Compound  Space group  System  Method  Remark  Result
the reaction BH2N(CH3)2* → BHN(CH3)2* + H* on W(110)  -  -  rev-vdW-DF2  not checked against measurements  reaction energy with each species adsorbed separately 0.00 eV
hexagonal La2O3  P-3m1  interstitial Cu  G₀W₀@r2SCAN + r2SCAN relaxation energies  a lower state may be missing; less sure for a partly filled d or f shell; r2SCAN misplaces the host's 4f levels; the host's gap may be too narrow; not converged with the cell's size; not checked against measurements  (3+/2+) thermodynamic transition level above the valence band edge 1.00 eV; (2+/1+) thermodynamic transition level above the valence band edge 1.24 eV; (1+/1-) thermodynamic transition level above the valence band edge 4.22 eV
amorphous oxide with a metal composition of In:Ga:Zn = 5:1:6  -  Ga atom (bonded to 5 O; 3.75 Å from the defect) at an O vacancy holding two H (charge 0; as two H on metals; the missing O was bonded to 1 In and 3 Zn; nearest metals Zn at 1.9 Å, Zn at 1.9 Å, In at 2.1 Å, Zn at 2.2 Å and In at 3.6 Å)  HSE06 on r2SCAN geometries  such values missed their lab check; a learned potential made the glass  ⁷¹Ga C_Q -23.1 MHz
water interstitial (H2O or 2 OH) in amorphous In-Ga-Zn oxide of atomic ratio In:Ga:Zn = 3:1:1  -  at a site beside a void where it rests at charge 0 as two hydroxyls, with O bonded to Ga at 1.89 Å, In at 2.23 Å, and O bonded to Ga at 1.97 Å, In at 2.23 Å, Fermi level at the conduction band minimum, against water vapour  HSE06 (relaxed in HSE06)  a learned potential made the glass; not checked against measurements, and a related check on crystals missed; without dispersion; one site in one model  defect formation energy E^f[X^q] for q = 0 -0.69 eV
gaseous InCpMe2  -  name: (cyclopentadienyl)dimethylindium  ωB97M-V without VV10//ωB97X-D3(BJ)  not checked against measurements  static isotropic electronic polarizability α_iso 17.9 Å^3
gas-phase dissociation CoCp(CO)⁺ → Co(CO) + Cp⁺  -  -  ωB97M-V//ωB97X-D3(BJ)  not checked against measurements; unsure, as CCSD(T) disagrees; a ground state's spin is unsure; spin-contaminated  E_diss at 0 K 4.94 eV
a-ZrO2/a-Al2O3 stack  -  O atom (bonded to 2 Al at 1.73 to 1.76 Å with an angle of 115°; 3.3 Å from the defect's centre; 4.7 Å into the amorphous Al2O3 from the interface) at an O vacancy (charge 0; 5.2 Å into the amorphous Al2O3 from the interface) in a stack  r2SCAN ΔSCF on HSE06 geometries  atoms' shifts narrowly missed their lab check; one small model of the interface; includes this model's interface dipole  ΔBE(O 1s) vs. the interior mean of defect-free amorphous ZrO2 0.33 eV
wurtzite ZnO  P63mc  -  HSE06  -  minimum principal value of the onsite force-constant tensor Φ_ii of the oxygen atom 12.5 eV/Å²; O self-force constant in the principal direction of intermediate stiffness 13.2 eV/Å²; largest eigenvalue of the on-site force-constant matrix of O 13.2 eV/Å²
VN  P-6m2  Co migration by the interstitial mechanism  RPBE on r2SCAN geometries  not checked against measurements  migration energy for three-dimensional diffusion 2.50 eV; highest saddle-point energy along the Co diffusion path relative to bulk Co 9.46 eV
clean Ru(0001) surface  -  reaction HfCp(NMe2)3 → Hf(C5H5)(NMe2)2* + NMe2* (HfCp(NMe2)3 = (cyclopentadienyl)tris(dimethylamido)hafnium) at a full inhibitor layer of thiophene (bound by thiophene → C4H4S*; 2.5 per nm²), A = 1.57 nm², P = 10 Pa  transition-state theory on r2SCAN+rVV10  not checked against measurements; the product can fall back, so it assumes a further step that takes 1 s; with estimated vibrations  log10(r_net / s⁻¹) per site at 150 °C, competing reactions neglected -26.6; log10(r_net / s⁻¹) per site at 250 °C, competing reactions neglected -25.5; log10(r_net / s⁻¹) per site at 350 °C, competing reactions neglected -24.7
freestanding (011)-oriented Hf0.5Zr0.5O2 thin film 8 cation layers thick, cut from the ferroelectric orthorhombic Pca2_1 phase  -  polar axis: c, ordering: alternate Hf/Zr planes, positive-face adsorbate: Cl⁻, negative-face adsorbate: H⁺, coverage: 1 of each per 37 Å² cell  PBEsol on r2SCAN+rVV10 geometries  not checked against measurements  surface energy γ (mean of both faces, relative to the crystal and free HCl at 0 K) 1.0 J m-2; ΔE vs. bulk m-phase (P21/c) and free HCl at 0 K 351.2 meV per cation; total energy of the corresponding bulk phase relative to the bulk m-phase (P21/c) 55.2 meV per cation
a-Al2O3 (7.2 OH/nm²)  -  pentanenitrile adsorbed, surface cell area 1.11 nm²  HSE06-D3(BJ)//r2SCAN+rVV10  not checked against measurements; one patch of a glass that a learned potential made; the slab has a lower form  non-dissociative adsorption energy (negative if bound) -1.17 eV
gas-phase ion-pair formation e⁻ + IrCp(CO)(PH3) → Ir(CO)(PH3)⁺ + Cp⁻ + e⁻  -  -  B2GP-PLYP-D3(BJ)//ωB97X-D3(BJ)  not checked against measurements  0 K thermochemical threshold energy 9.95 eV
amorphous InGaZnO4 of low density (5.53 g/cm³)  -  O atom (bonded to 1 In, 1 Ga and 1 Zn; 3.44 Å from the defect) at an O vacancy holding one H (charge +1; as H on metal; the missing O was bonded to 1 Ga and 2 Zn; nearest metals Ga at 1.7 Å, Zn at 1.8 Å, Zn at 2.4 Å, Zn at 3.3 Å and Zn at 3.4 Å)  LAK on r2SCAN geometries  such values missed their lab check; a learned potential made the glass  ¹⁷O quadrupole coupling constant (C_Q) 5.29 MHz
Br-covered NiAl(110) at a coverage of 17.3 Br atoms/nm², starting from the clean surface  -  removal of one surface atom as AlBr3(g), 0.92 nm² supercell  r2SCAN+rVV10  not checked against measurements; a rebuilt layer, which a real surface needn't reach; an upper bound  removal energy at the easiest site found, with any ligands taken from the surface 0.40 eV
amorphous oxide with a metal composition of In:Ga:Zn = 4:2:3  -  O atom (bonded to 1 In and 2 Zn; 3.63 Å from the defect) at an O vacancy (charge +2; the missing O was bonded to 2 In, 1 Ga and 1 Zn; nearest metals Ga at 2.1 Å, In at 2.4 Å, In at 2.5 Å, Zn at 2.7 Å and In at 3.0 Å)  r2SCAN  not checked against measurements; a learned potential made the glass; without the cell's charged background, about 0.2 eV higher per unit of positive charge; with the core hole its sign may differ  initial-state O 1s core-level shift (CLS) from the mean O binding energy in the defect-free film -0.42 eV; O 1s binding energy shift without final-state effects, relative to the same atom in the absence of the defect 0.03 eV
amorphous In-Zn oxide (In:Zn = 2:1)  -  O atom (bonded to 1 In and 2 Zn at 1.86 to 2.10 Å), defect-free, quenched sample 2  HSE06 on r2SCAN geometries  such values missed their lab check; a learned potential made the glass  ¹⁷O quadrupole coupling constant (C_Q) 4.67 MHz
amorphous oxide with a metal composition of In:Ga:Zn = 3:1:2  -  metal atom (of those within 4 Å) whose 1s level changes most at an O vacancy (charge +2)  r2SCAN  such values missed their lab check, which had only other elements; a learned potential made the glass; some sites include a lasting rearrangement of the glass  mean magnitude of the ¹¹⁵In quadrupolar coupling constant C_Q over 12 sites where that atom is In 292 MHz; lowest absolute value of C_Q(¹¹⁵In) across 12 sites occupied by indium 167 MHz; largest absolute ¹¹⁵In quadrupole coupling constant C_Q among 12 sites where the atom is In 409 MHz; 1σ spread in the magnitude of C_Q(¹¹⁵In) across 12 In sites 80 MHz; mean absolute nuclear quadrupole coupling constant C_Q of indium-115 across the 4 sites with 4 bonded oxygen neighbours 271 MHz; mean absolute nuclear quadrupole coupling constant C_Q of indium-115 across the 8 sites with 5 bonded oxygen neighbours 302 MHz
gaseous BCl3(OMe2)⁺  -  doublet, cation of: trichloro(dimethyl ether)boron  ωB97X-D3(BJ)  -  zero-point vibrational energy 2.486 eV
Al-on-Hf substitutional defect at a head-to-tail 90° domain wall parallel to (011) in polar o-phase (Pca21) HfO2  -  twin with axes permuted to (a,c,b), O remaining in its tetrahedral cation cage as the wall advances, one defect of charge -1 per 74 Å² of wall, located at (0, 0, 0) in the nonpolar parent cell  r2SCAN+rVV10  not checked against measurements  E_b of the pristine domain wall (same wall area) 0.069 eV
tetragonal (P42/nmc) Hf0.5Zr0.5O2 with Ge on 6.25% of the cation sites  -  clamped to the polar phase's (111) plane at 0% biaxial strain, in its own lowest orientation, one quasi-random Hf15Zr15Ge2O64 cell  HSE06 on r2SCAN+rVV10 geometries  the same calculation in r2SCAN+rVV10 missed its lab check  ΔE vs. polar Pca21 film 4.9 meV per formula unit
anatase (titanium dioxide)  -  substitutional iron on the titanium site, charge -1, spin 5/2, about D2d symmetry, nucleus: Ti with 6 O at 1.87 to 1.99 Å, 3.75 Å from the atom with the most spin, mean of 4 alike  HSE06  hardly checked against measurements for such a metal  ⁴⁷Ti Fermi contact term a_iso -0.60 MHz; anisotropic HFCC b(⁴⁷Ti) in A∥ = A_iso + 2b -0.19 MHz
OSG (SiCOH) with one methyl group per Si atom (modeled as Si22C22O33H66)  -  reaction Si-CH3 + HF → Si-F + CH4 of one molecule with one Si-CH3 bond, single site chosen for a low-energy transition state: bond length 1.85 Å, Si under attack with 2 O and 2 C neighbors, departing C with 3 H and 1 Si neighbors and angles to the bond of 111°, 111° and 113°  PBE0-D3(BJ) on r2SCAN+rVV10 geometries  barely checked against measurements; the glass is a bond-switching model; probably about 0.2 eV too low, to judge by coupled cluster on molecules  saddle-point energy (isolated molecule + pristine glass taken as zero) 1.41 eV; energy barrier relative to the most stable pre-reaction complex at the bond 1.83 eV
the gas-phase reaction ZnBr2 → ZnBr + Br  -  -  r2SCAN-D4//PBE0-D3(BJ)  -  ΔH_rxn at 298 K 371.0 kJ/mol
hydroxylated monoclinic HfO2(001), with 7.6 bridging OH per nm²  -  reaction O-H* + AlMe2(OiPr) → O-AlMe(OiPr)* + CH4 (first ligand exchange), cell area 1.06 nm²  r2SCAN+rVV10  this method missed its lab check on barriers  activation energy from the adsorbed state 0.76 eV; transition-state energy relative to the separated reactants -2.14 eV; reverse activation energy relative to the adsorbed products 0.75 eV
acac(ads) + HCOOH(ads) → Hacac(ads) + HCOO(ads) on Rh(211)  -  Hacac: acetylacetone (enol), acac: acetylacetonate  rev-vdW-DF2  the saddle has no imaginary mode on a rigid slab; the barrier may be too low, as DFT didn't follow the whole path; the saddle is mainly another motion than the bond's breaking  r(O···H) of the scissile bond in the transition structure 1.51 Å; forming O-H bond distance at the TS 1.05 Å; net adsorbate charge at the transition state from Bader analysis -0.75 e; ZPE(TS) − ZPE(reactant state) 0.00 eV
the reaction MoCp(CO)* → Mo(CO)* + (Cp)* on Mo(111)  -  -  optB88-vdW//rev-vdW-DF2  the same calculation in rev-vdW-DF2 missed its lab check  activation energy from the adsorbed reactant 0.76 eV
elementary step SiCH3(ads) + H(ads) → CH4(ads) + Si(ads) on Ir(111)  -  -  rev-vdW-DF2  not checked against measurements  reaction energy with each species adsorbed separately 0.88 eV
clean TiN(100)  -  reaction C5H13O2Si* → C3H7* + C2H6O2Si* at a full inhibitor layer of trimethoxy(propyl)silane (bound by Si(nPr)(OMe)3 → SiC5H13O2* + CH3O*; 1.7 per nm²), surface cell area 1.78 nm²  transition-state theory on optB88-vdW//r2SCAN+rVV10  r2SCAN+rVV10 missed its lab check on layers' densities and losses; an unconfirmed saddle; the products may lie far above their lowest places; the saddle may be that of another motion; with estimated vibrations  log k_b (base 10, backward reaction, s⁻¹) at 250 °C 12.4
t-zirconium dioxide  -  interstitial lithium  r2SCAN with HSE06 band edges + a polaron self-interaction correction  a lower state may be missing  ZPL (h⁺ capture at q = 0) 5.45 eV; lattice relaxation energy for hole capture by the 0 charge state 0.94 eV; average phonon energy ⟨ħω⟩ for hole trapping at a defect of charge 0 68 meV; lower bound on the Huang–Rhys factor S for hole capture in charge state 0 13.8; classical hole capture barrier from the configuration coordinate diagram (initial charge 0) 5.40 eV; free-to-bound emission linewidth at 300 K (hole capture in charge state 0) 0.64 eV
single S_Si defect 6.1 Å beneath the Si-terminated CoSi2(111) surface  -  -  RPBE on rescaled rev-vdW-DF2 geometries  the same calculation in rev-vdW-DF2 missed its lab check on pure metals; the thin clean slab is slightly more stable with its upper planes slid  substitution energy of S for Si (S referenced to gas-phase H2S minus H2, Si to solid Si) 1.41 eV
amorphous In-Zn oxide (In:Zn = 1:5)  -  O atom (of a hydroxyl; neighbours Zn at 1.96 Å (which has 4 O), Zn at 2.03 Å (4 O), In at 2.46 Å (4 O); H at 0.976 Å; 0.98 Å from the defect) at interstitial H (charge -1; as a hydroxyl; nearest metals Zn at 2.3 Å, Zn at 2.4 Å, Zn at 2.4 Å, Zn at 2.5 Å and In at 2.8 Å)  HSE06 on r2SCAN geometries  such values missed their lab check; a learned potential made the glass; it may ionize in a larger cell; metals trap two of the electrons, and in HSE06 such forms are almost never as stable as charge +1  ¹⁷O quadrupole coupling constant (C_Q) -5.57 MHz; η (EFG) 0.80